Computed values

Q: What does DFT (PBEsol) give for the (11-20) surface plane of As2 K3 Na2 Rb1 (P3m1) (t_film = 8.0 Å)?
A: The surface energy σ is 0.33 J/m^2.

Q: What does hybrid DFT (HSE06) give for the neutral V_{Hf} defect in MgCu2-type HfMo2 (supercell size: 24 atoms)?
A: The average DOS within approximately ±0.4 eV of the Fermi level is 0.621 states/eV per atom.

Task: estimate the HSE12 result for the Mn_{W} defect in P2 W1 (Cmc21) (1 in every 12 substituted).
Answer: average DOS within approximately ±0.4 eV of the Fermi level 0.107 states/eV per atom, spin polarization near the Fermi level -14.04 %, total spin moment per cell 1.169 Bohr magnetons and largest local spin magnetic moment μ_spin 2.365 Bohr magnetons

Task: estimate the HSE12s result for the (11-20) surface plane of Cs1 Sb1 Sn1 (P63mc) (t_film = 4.5 Å).
Answer: calculated VBM–CBM gap 1.24 eV